Calculated properties

The (11-20) surface of Mg2SSe (P3m1) (8.3 Å film) was studied in GGA-PBEsol (remark: doubtful: it includes the strain energy of another functional's geometry), where its surface energy σ equals 0.58 J m⁻².
When Nb (Im-3m) is measured, the mean surface energy is 2.21 J/m² (at melting point, in vacuum, zero creep). Nb (001) (Im-3m) (4.9 Å film) was studied in WC (remark: doubtful: it includes the strain energy of another functional's geometry), where its surface energy σ equals 2.46 J m⁻².
The (11-20) surface of CoCuSn2 (P-3m1) (6.0 Å film) was studied in r²SCAN (remark: doubtful: it includes the strain energy of another functional's geometry), where its surface energy σ equals 1.24 J m⁻².
CdHgSeTe (11-20) (R3m) (4.5 Å film) was studied in SevenNet-0 (machine-learned potential), where its surface energy σ equals 0.10 J m⁻².
Within GGA-PBE, Heusler TiRu<sub>2</sub>Al (110) (Fm-3m) (4.3 Å film) (remark: doubtful: it includes the strain energy of another functional's geometry) is found to have a surface energy σ of 2.46 J m⁻².
The (001) facet of Sn<sub>4</sub>Ge<sub>3</sub> (tin germanide) (C2/m) (12.1 Å film) was studied in SCAN (remark: doubtful: it includes the strain energy of another functional's geometry), where its surface energy σ equals 0.31 J m⁻².
Within WC, the (010) facet of Hf<sub>2</sub>Ta<sub>3</sub>C<sub>5</sub> (hafnium tantalum carbide) (Immm) (6.8 Å film) (remark: doubtful: it includes the strain energy of another functional's geometry) is found to have a surface energy σ of 1.85 J m⁻².
zinc-blende AlAs (110) (F-43m) (18.2 Å film) was studied in GGA-PBE, where its surface energy σ equals 0.71 J m⁻².
Within PET-MAD-S 1.6 (machine-learned potential), the (11-20) facet of CaCdZnSb<sub>2</sub> (calcium cadmium zinc antimonide) (P3m1) (9.1 Å film) is found to have a surface energy σ of 0.57 J m⁻².
Within GGA-PBEsol, InBAs<sub>2</sub> (11-20) (P3m1) (3.8 Å film) is found to have a surface energy σ of 0.20 J m⁻².
The (001) surface of SnS2 (Fd-3m) (7.8 Å film) was studied in PBE+D3 (remark: doubtful: it includes the strain energy of another functional's geometry), where its surface energy σ equals 0.45 J m⁻².
The (11-20) facet of MoP (molybdenum phosphide) (P-6m2) (14.6 Å film) was studied in RPBE (remark: doubtful: it includes the strain energy of another functional's geometry), where its surface energy σ equals 2.26 J m⁻².